First-principles data

thermal ALD of Rh on the Rh(111) surface from alternating pulses of [RhCl(PF3)2]2 and NH3, doses: 10 Pa for 2 s then 100 Pa for 10 s, with 5 s purges by a mean-field microkinetic model on optB88-vdW//rev-vdW-DF2 (worse than guessing on published processes) (remark: this model missed its lab check; depends on steps whose barriers are unknown; unlimited, CVD-like growth from an endless supply of gas) -> net Rh growth per cycle (400 °C) 4.5 atoms/nm²